First-principles data

4H-silicon carbide, Ir on the Si site, site 2b, first coordination shell 4 × C, average site–C distance 1.89 Å; DFT-HSE06 (remark: spin-orbit coupling matters here, and is left out; less sure for a partly filled d or f shell; the host's gap may be too narrow); (+1/0) CTL above the VBM: 1.76 eV; donor ionization energy (+1/0): 1.38 eV; acceptor ionization energy (0/-1): 2.33 eV; (0/-1) CTL below the CBM: 0.81 eV; (-1/-2) CTL above the VBM: 2.77 eV; (-1/-2) CTL below the CBM: 0.37 eV
ferroelectric orthorhombic hafnium oxide, interstitial C; G₀W₀@r2SCAN + r2SCAN relaxation energies (remark: a lower state may be missing; an unsure finite-size correction; the host's gap may be too narrow; not converged with the cell's size; not checked against measurements); (+4/+2) CTL above the VBM: 2.51 eV
β-silicon nitride [#176], Au on the Si site, total magnetic moment 1 μB for q = 0 and 0 μB for q = -1; DFT-HSE06 (remark: the spin is unsure); acceptor ionization energy (0/-1): 1.25 eV; (0/-1) CTL below the CBM: 4.52 eV
Al_Mo defect in a free-standing 2H-MoS2 monolayer; r2SCAN+rVV10 (remark: such values missed their lab check); (+1/0) CTL above the VBM: -0.13 eV; donor ionization energy (+1/0): 1.90 eV; (+1/0) charge transition level relative to the vacuum level: -6.29 eV; acceptor ionization energy (0/-1): 1.03 eV; (0/-1) CTL below the CBM: 0.73 eV; (0/-1) charge transition level relative to the vacuum level: -5.13 eV
monoclinic zirconia [#14], complex formed by C on the O site and interstitial H, lowest-energy structure taken separately for each charge; DFT-HSE06 (remark: not checked against measurements); (+3/+1) CTL above the VBM: 2.74 eV; d(ET − EV)/dp, +3/+1 level: -22 meV/GPa; ∂(E_CBM − ε(+3/+1))/∂P: 18 meV/GPa
zinc-blende aluminum phosphide [#216], interstitial Fe; r2SCAN with HSE06 band edges (remark: a lower state may be missing; less sure for a partly filled d or f shell); (+2/+1) CTL above the VBM: 0.62 eV; (+2/+1) CTL below the CBM: 1.67 eV; (+1/0) CTL above the VBM: 1.69 eV; donor ionization energy (+1/0): 0.59 eV
O-adatom defect on free-standing monolayer GeS in the puckered phase; dielectric-dependent range-separated hybrid r2SCAN (remark: one charge is never the lowest in HSE06 (negative U); an unsure charge correction; such values missed their lab check); (-1/-2) CTL above the VBM: 2.40 eV; (-1/-2) CTL below the CBM: 1.06 eV; (-1/-2) charge transition level relative to the vacuum level: -3.74 eV
cuprite cuprous oxide, interstitial Cr; DFT-HSE06 (remark: a lower state may be missing; the guest may have taken a host atom's site; spin-orbit coupling matters here, and is left out; less sure for a partly filled d or f shell; this method missed its lab check); (+2/+1) CTL above the VBM: 0.35 eV; (+2/+1) CTL below the CBM: 1.68 eV; (+1/0) CTL above the VBM: 1.32 eV; donor ionization energy (+1/0): 0.71 eV
N on O's site in amorphous InGaZnO4 (cooled at 270 K/ps), at an O site originally bonded to Ga at 1.84 Å, Zn at 2.05 Å, In at 2.14 Å, Zn at 2.18 Å; DFT-HSE06 (remark: a learned potential made the glass; not checked against measurements, and a related check on crystals missed; one site in one model); (+1/-1) CTL above the VBM: 1.12 eV
diamond-cubic germanium [#227], substitutional Ba atom; DD-RSH-CAM (remark: an unsure finite-size correction; a charge may not be stable; not converged with the cell's size; spin-orbit coupling matters here, and is left out; this method missed its lab check); (-1/-2) CTL above the VBM: 0.45 eV; (-1/-2) CTL below the CBM: 0.26 eV
HZO [#4], W on the Hf site, ordered phase of the alloy; DFT-HSE06 (remark: spin-orbit coupling matters here, and is left out; less sure for a partly filled d or f shell; a charge may not be stable; the host's gap may be too narrow); (-1/-2) CTL above the VBM: 5.01 eV; (-1/-2) CTL below the CBM: 0.74 eV; (-2/-3) CTL above the VBM: 5.04 eV; (-2/-3) CTL below the CBM: 0.71 eV; (-3/-4) CTL above the VBM: 5.16 eV; (-3/-4) CTL below the CBM: 0.58 eV
one Co atom dissolved in the fluorosilicate dielectric (SiOF) with 7% F, mean of per-cell minimum-energy sites; DD-PBE0 on r2SCAN geometries (remark: not checked against measurements; the glass is a bond-switching model); (+2/+1) CTL above the VBM: 5.23 eV
single Bi adatom on a freestanding 1T-SnSe2 monolayer; dielectric-dependent range-separated hybrid r2SCAN (remark: the defect holds the carrier little better than the perfect sheet does; a charge is only barely stable; such values missed their lab check); (+2/+1) CTL above the VBM: 0.31 eV; (+2/+1) CTL below the CBM: 2.05 eV; (+2/+1) charge transition level relative to the vacuum level: -6.73 eV
wurtzite GaN [P63mc], C on Ga's site; HSE06 + a hydrogenic model with r2SCAN's band mass (remark: the host's gap may be too narrow; this method missed its lab check); (+1/0) CTL above the VBM: 3.19 eV; donor ionization energy (+1/0): 0.03 eV [experiment: GaN (P63mc): defect level below the conduction band = 0.4 eV (for C, donor, tentatively Ga site), defect level below the conduction band = 0.4 eV (for C, donor, tentatively C on Ga site)]
alpha-alumina [#167], interstitial Ar; G₀W₀@r2SCAN + r2SCAN relaxation energies (remark: the carriers may be the host's own; a lower state may be missing; the guest may have taken a host atom's site; an unsure finite-size correction; the host's gap may be too narrow; the carriers probably lie mostly on the host's atoms; not converged with the cell's size; not checked against measurements); (+3/+2) CTL above the VBM: 1.83 eV
tetragonal lead titanate [#99], As on the O site, site 1b, first coordination shell 1 × Ti, average site–Ti distance 1.76 Å; r2SCAN with HSE06 band edges (remark: an unsure finite-size correction; the host's gap is unsure; this method missed its lab check); (+5/+3) CTL above the VBM: 1.18 eV; (+5/+3) CTL below the CBM: 1.88 eV